Calculations on KClF2 [#166] with GGA-PBEsol yield a stiffness matrix element C11 of 24.01 GPa, a stiffness matrix element C12 of 12.53 GPa, a stiffness matrix element C13 of 14.73 GPa, a stiffness matrix element C33 of 29.07 GPa and a stiffness matrix element C44 of -1.00 GPa.